Calculated properties

We ran DFT (r2SCAN) on the (3 2 1) surface plane of Zr$_{3}$P (space group #82) and found that its γ$_{surf}$ is 1.87 J/m2.
When the (1 2 1) surface plane of ErIrB$_{4}$ (space group #55) is calculated with DFT (r2SCAN), the γ$_{surf}$ is 2.26 J/m2.
We ran DFT (r2SCAN) on the (0 1 2) surface plane of NbW$_{9}$ (space group #2) and found that its γ$_{surf}$ is 3.45 J/m2.
We ran DFT (r2SCAN) on the (0 0 1) surface plane of Ca$_{4}$Sn$_{3}$Ge (space group #25) and found that its γ$_{surf}$ is 0.44 J/m2.